| formula | space group | system | method | result |
|---|---|---|---|---|
| LiSrTa2O7H | Ama2 | conduction-band electrons | r²SCAN+SOC | Seebeck coefficient at 600 K (doping 1e+18 per cm³) -541 μV/K; Seebeck coefficient at 600 K (doping 1e+19 per cm³) -343 μV/K; Seebeck coefficient at 600 K (doping 1e+20 per cm³) -149 μV/K; Seebeck coefficient at 600 K (doping 1e+21 per cm³) -42 μV/K |
| LiGe2N3 | Cmc21 | valence-band holes | HSE06+SOC | Seebeck coefficient at 900 K (doping 1e+18 per cm³) 857 μV/K; Seebeck coefficient at 900 K (doping 1e+19 per cm³) 659 μV/K; Seebeck coefficient at 900 K (doping 1e+20 per cm³) 461 μV/K; Seebeck coefficient at 900 K (doping 1e+21 per cm³) 266 μV/K |